Calculated properties

ZnInGaO4 [R3m], Re on In's site by G₀W₀@r2SCAN + r2SCAN relaxation energies (remark: spin-orbit coupling matters here, and is left out; less sure for a partly filled d or f shell; an unsure finite-size correction; the host's gap may be too narrow; not converged with the cell's size; not checked against measurements) -> transition level above valence band (+4/+3) 0.63 eV
clean Ru(0001) single-crystal surface, ordered monolayer of the sulfonic acid C8H18O3S (R-SO3H → RSO3* + ½ H2, R = octyl), molecules packed at 3.17 per nm², 1 to a cell by rev-vdW-DF2 -> number of gauche bonds in the tails 0 per cell, mean number of bonds to the surface 3 per molecule, mean bond length from the molecule's O to the surface's Ru 2.23 Å
uncovered (111) face of rhodium, surface Rh atom (bonded to H and 9 Rh; level with the adsorbate-free surface's top heavy atom; one of 2 alike) beside reacted EtSH (split into C2H5S (on Rh) and H (on Rh)), 1.01 nm⁻² coverage by r2SCAN ΔSCF on r2SCAN+rVV10 geometries (remark: its lab check passed, but had no case like this; other products may be lower) -> core-level Rh 3d5/2 binding energy (from the Fermi level, calibrated to one measured line) 306.81 eV, core-level Rh 3d5/2 binding-energy shift (relative to the substrate's own line) -0.41 eV, initial-state part of the Rh 3d5/2 shift (relative to the substrate's own line) -0.47 eV, final-state (screening) part of the Rh 3d5/2 shift (relative to the substrate's own line) 0.06 eV
AlH(CH3)2Cl_ad → Al(CH3)2Cl_ad + H_ad on Al-terminated γ-TiAl (110) by harmonic transition-state theory on optB88-vdW//rev-vdW-DF2 (remark: the same calculation in rev-vdW-DF2 missed its lab check on barriers; a bond is so stretched that an adsorbate may be little more than its pieces; the saddle has no imaginary mode on a rigid slab) -> log10 of the forward rate constant in s⁻¹ (200 °C) 12.2, log10 of the forward rate constant in s⁻¹ (300 °C) 12.2, log10 of the forward rate constant in s⁻¹ (400 °C) 12.2